Calculated properties

According to r2SCAN, Ca2Bi2Mg2O9 (P-3c1) has a bulk elastic modulus of 121 GPa.
According to r2SCAN, Sr3Sc2N4 (C2/c, #15) has a ΔEf of -1.3 eV per atom.
At the r2SCAN+rVV10 level, RbScTe2 (P-3m1) shows a volume of 34 Å^3/atom.
At the r2SCAN level, the (10-12) surface of Ti2Fe3Zn (P-3m1) shows a work function Φ of 4.4 eV.